We ran PBEsol on SrEuTi2O6 (strontium europium titanium oxide) (space group Fm-3m) (remark: doubtful: the cell and its end members may not have kept one structure) and found that its ΔH_mix relative to SrTiO3 (Pm-3m) and EuTiO3 (Pm-3m) is -3.105 meV atom⁻¹.